{"compound": "SrCa3F8", "space_group": "Pm-3m", "method": "PET-OMAD-S (machine-learned potential)", "polycrystalline shear wave velocity [km/s]": 3.390, "Debye characteristic temperature from elastic data [K]": 468.0}
{"compound": "NbWMo₂", "space_group": "Cmmm, No. 65", "method": "DFT (PBEsol)", "polycrystalline shear wave velocity [km/s]": 3.097, "Debye characteristic temperature from elastic data [K]": 409.9}